{"compound": "zincblende SZn", "system": "Ti hopping between interstitial positions, q=+2, unpaired electrons: 2", "method": "RPA+ on r2SCAN's orbitals", "remark": "this method missed its lab check", "migration barrier in all three dimensions [eV]": 1.26}